Simulation summary

## gas-phase dissociation TaF5(thf)⁺ (in loosely held pieces) → TaF5 + THF⁺, thf: tetrahydrofuran
ωB97M-V//ωB97X-D3(BJ) results
remark: not checked against measurements
ΔE of dissociation at 0 K: 0.32 eV

## gas-phase dissociation InMe(nPr)⁺ → In(nPr)⁺ + CH3
ωB97M-V//ωB97X-D3(BJ) results
remark: not checked against measurements
ΔE of dissociation at 0 K: 2.42 eV

## loss of F⁻ from gaseous GeFCl⁻ to give GeCl
ωB97M-V//ωB97X-D3(BJ) results
remark: not checked against measurements
ΔE of dissociation at 0 K: 3.19 eV

## the gas-phase dissociation Co(CO)2(NO)(NCMe)⁻ → Co(CO)(NO)(NCMe)⁻ + CO, NCMe: acetonitrile
ωB97M-V//ωB97X-D3(BJ) results
remark: not checked against measurements; spin-contaminated; the ion is at best metastable
ΔE of dissociation at 0 K: 0.91 eV

## the gas-phase dissociation SeHI⁺ → SeH⁺ + I
ωB97M-V//ωB97X-D3(BJ) results
remark: not checked against measurements
ΔE of dissociation at 0 K: 2.44 eV

## gas-phase fragmentation [Mo(CO)(PF3)]⁺ → [Mo(CO)]⁺ + PF3
ωB97M-V//ωB97X-D3(BJ) results
remark: not checked against measurements; a ground state's spin is unsure
ΔE of dissociation at 0 K: 0.91 eV

## gas-phase fragmentation [CF3CF2CHF2]⁺ → [C2F5]⁺ + CHF2, parent molecule: 1,1,1,2,2,3,3-heptafluoropropane
ωB97M-V//ωB97X-D3(BJ) results
remark: not checked against measurements
ΔE of dissociation at 0 K: 1.35 eV

## the gas-phase dissociation Al(OEt)2⁻ → Al(OEt) + OEt⁻
ωB97M-V//ωB97X-D3(BJ) results
remark: not checked against measurements
ΔE of dissociation at 0 K: 2.54 eV